Calculated properties

Task: estimate the PBE0-D3(BJ)//ωB97X-D3(BJ) result for the gas-phase dissociative electron attachment e⁻ + RhCp(OH2) → Rh(OH2) + Cp⁻ (remark: not checked against measurements; a ground state's spin is unsure).
Answer: thermochemical threshold Eth(0 K) 1.68 eV